Calculations on the calcium magnesium tungsten oxide Ca$_2$MgWO$_6$ (R3, no. 146) with r2SCAN yield an electronic dielectric permittivity ε$_{el}$ (r2SCAN meta-GGA) of 4.07.